Simulation summary

When monoclinic CmBrCl2 (Pm) is calculated with HSE06, the calculated smallest direct gap is 5.05 eV and the calculated Eg (with SOC) is 4.72 eV. We ran r²SCAN on hexagonal LaMg3Pd2 (P6/mmm) and found that its Drude plasma frequency is 3.76 eV, its r.m.s. Fermi speed is 4.34 ×10⁵ m/s, its interconnect figure of merit ρλ is 17.0 ×10⁻¹⁶ Ω m², its minimum plasma energy ħω_p is 3.19 eV, its ωp,max is 4.69 eV and its product of resistivity and electron mean free path along the most favourable axis is 11.6 ×10⁻¹⁶ Ω m². When La2B8O15 (P2/c) is calculated with r²SCAN, the principal EFG component Vzz at the La site is -11.3 ×10²¹ V/m², the lanthanum electric field gradient (EFG) asymmetry parameter is 0.73, the magnitude of e²qQ/h at the La site is 56.4 MHz and the highest La NQR frequency is 11.4 MHz. We ran r²SCAN on tetragonal Th3Ga2 (P4/mbm) and found that its Th 6d partial density of states at the Fermi level per eV per Th atom is 1.08, its Th 5f partial density of states at the Fermi level per eV per Th atom is 0.25, its Ga 4s partial density of states at the Fermi level per eV per Ga atom is 0.023 and its Ga 4p partial density of states at the Fermi level per eV per Ga atom is 0.35. We ran r²SCAN on orthorhombic Ag3Au3Ga2 (Cmcm) and found that its volume-normalized absorption cross section of a small nanosphere in water (400–700 nm) is 22 μm²/μm³ and its volume-normalized absorption cross section of a small nanosphere in water (700–1350 nm) is 1.9 μm²/μm³. When orthorhombic CuHfSnS4 (Imma) is calculated with r²SCAN, the cell volume per atom is 21.0 Å³/atom. We ran r²SCAN on cubic Al6Am4PoO12 (I-43m) and found that its net magnetic moment μ is 1.22 μB/atom. We ran r2SCAN+rVV10 shifted to the HSE06 gap on orthorhombic Rb2ZrTeS2 (Cmcm) and found that its long-wavelength refractive index is 2.26, its ion-clamped dielectric constant is 5.11, its 589 nm refractive index is 2.51, its birefringence in the long-wavelength limit is 0.193, its birefringence Δn at 589 nm is 0.317 and its energy at which direct absorption first reaches 1 per micrometre is 2.48 eV. We ran r2SCAN+rVV10 on monoclinic Bi4Sb2S9 (C2/c) and found that its effective electron mass in the b direction is 0.17 m_0, its effective mass mn* for electrons 7° away from [10−1] is 0.43 m_0 and its electron effective mass at 23° from the a axis is 0.95 m_0. We ran r2SCAN+rVV10 shifted to the HSE06 gap on monoclinic RbTlTeSe4 (Cm) and found that its long-wavelength refractive index is 3.14, its ion-clamped dielectric constant is 9.89, its 589 nm refractive index is 3.73, its birefringence in the long-wavelength limit is 0.361, its birefringence Δn at 589 nm is 1.296 and its energy at which direct absorption first reaches 1 per micrometre is 1.56 eV. We ran r²SCAN on orthorhombic V3Mo2Ru (Cmmm) and found that its calculated VBM–CBM gap is 0.00 eV. When rhombohedral Zr3N4 (zirconium(IV) nitride) (R-3m) is calculated with r²SCAN, the energy offset between the first and second valence bands is 1.16 eV. When SrCuSbTe3 (P21/m) is calculated with r2SCAN+rVV10, the shortest Cu–Te bond length is 2.61 angstrom, the shortest Sb–Te bond length is 3.03 angstrom and the shortest Sr–Te bond length is 3.32 angstrom. When orthorhombic Pt7Ge2B2 (Cmmm) is calculated with r²SCAN, the cell volume per atom is 14.6 Å³/atom. We ran r²SCAN on tetragonal BaSr2Pd2 (P4/mbm) and found that its modulus of rigidity (G) is 16.9 GPa, its Young's modulus is 43.1 GPa, its transverse contraction ratio is 0.27, its mass density is 5.57 g/cm³, its inverse volume compressibility is 31.5 GPa and its universal anisotropy is 0.15. We ran r²SCAN on monoclinic FrLi5(BO3)2 (C2/c) and found that its shortest B–O bond length is 1.37 angstrom, its shortest Li–O bond length is 1.90 angstrom and its shortest Fr–O bond length is 3.23 angstrom. We ran r²SCAN on rhombohedral Ca2InN (R-3m) and found that its bandwidth of hyperbolic dispersion is 1.99 eV and its average interband ε₂ between 800 and 2500 nm is 14. We ran r2SCAN + spin-orbit coupling on orthorhombic Fr2Cu2HfSe4 (C222) and found that its valence-band spin-splitting energy is 41 meV, its conduction-electron spin splitting is 0.00 meV and its conduction-band spin-splitting coefficient α is 0.10 eV Å. We ran HSE06 on triclinic SbOF3 (P-1) and found that its calculated VBM–CBM gap is 4.90 eV. We ran r²SCAN on the 189Os Mössbauer spectrum of OsSe2 (Pa-3) and found that its Os isomer shift relative to a ¹⁸⁹Ir source is 1.13 mm/s. When orthorhombic KTl2ZnF5 (Immm) is calculated with r²SCAN, the cell volume per atom is 17.6 Å³/atom. When trigonal CsTc(SO4)2 (P-3) is calculated with r2SCAN shifted to the HSE06 gap, the long-wavelength refractive index is 1.70, the ion-clamped dielectric constant is 2.89, the 589 nm refractive index is 1.74, the birefringence in the long-wavelength limit is 0.035, the birefringence Δn at 589 nm is 0.083 and the energy at which direct absorption first reaches 1 per micrometre is 2.40 eV. When NiCu4Ga (C2/m) is calculated with r²SCAN, the avg. Bader vol. (Ni) is 11.7 Å^3, the avg. Bader vol. (Cu) is 11.5 Å^3 and the avg. Bader vol. (Ga) is 12.2 Å^3. We ran r2SCAN shifted to the HSE06 gap on trigonal Na2CoAgH6 (P-3m1) and found that its index of refraction at 589 nm for light polarized perpendicular to the c-axis is 1.89 and its n (E ∥ c, λ = 589 nm) is 2.30. When trigonal LiPbYCl6 (P-31c) is calculated with r2SCAN+rVV10, the ΔEf is -2.14 eV/atom. We ran HSE06 on tetragonal BaCaPa2O7 (I-4m2) and found that its calculated smallest direct gap is 5.05 eV, its calculated Eg (with SOC) is 4.62 eV and its calculated smallest direct gap including spin–orbit coupling (SOC) is 4.65 eV. We ran r2SCAN+rVV10 on triclinic TaSbF10 (P-1) and found that its electron band mass is 1.40 m_0. We ran r²SCAN on cubic ScCo5 (F-43m) and found that its imaginary part of the interband dielectric function at 3 eV is 15 and its imaginary part of the interband dielectric function at 5 eV is 8.0. When hexagonal PuGa2 (P6/mmm) is calculated with r²SCAN, the volume-normalized absorption cross section of a small nanosphere in water (400–700 nm) is 13 μm²/μm³ and the volume-normalized absorption cross section of a small nanosphere in water (700–1350 nm) is 6.3 μm²/μm³. We ran r²SCAN on hexagonal Zr7Ni3 (P63mc) and found that its cell volume per atom is 19.6 Å³/atom. When the 119Sn Mössbauer effect in monoclinic SrSnBi4 (C2/m) is calculated with r2SCAN+rVV10, the Sn Mössbauer isomer shift with respect to CaSnO3 or SnO2 is 2.91 mm/s, the quadrupolar splitting for Sn is 0.63 mm/s, the principal EFG component Vzz at the Sn site is -7.57 ×10²¹ V/m² and the tin electric field gradient (EFG) asymmetry parameter is 0.06. We ran r²SCAN on tetragonal Ca2Pd4AuAs3 (P-4m2) and found that its volume-normalized absorption cross section of a small nanosphere in water (400–700 nm) is 27 μm²/μm³ and its volume-normalized absorption cross section of a small nanosphere in water (700–1350 nm) is 7.1 μm²/μm³.